Calculated properties

When Br3Cl3Cs2PbSn in Cmmm is calculated with PBEsol (remark: doubtful: the cell and its end members may not have kept one structure), the energy of mixing from Cs2PbSnBr6 and Cs2PbSnCl6 in the P4/mmm structure is 2.202 meV/atom.